Task: estimate the DFT (LDA) result for cubic SrGa in Pm-3m, No. 221.
Answer: volume per atom 26.8 A^3/atom